Calculated properties

Formula	Symmetry	Case	Method	Remark	Result
SrBiFeZrO₆	R3, #146	-	B1WC	not the ground state	largest spin moment on one atom 4.156 μB
NpBr3	P63/m	+0.8% biaxial strain in the (0001) plane	PBEsol+U+SOC	-	largest spin moment on one atom 3.690 μB; largest orbital moment on one atom, in size 2.671 μB
IrPO2F6	Cmmm	-	HSE06+D3	-	largest spin moment on one atom 1.351 μB
KNp₂Se₆	Immm, #71	-	PBEsol+SOC	-	largest spin moment on one atom 2.855 μB; largest orbital moment on one atom, in size 2.682 μB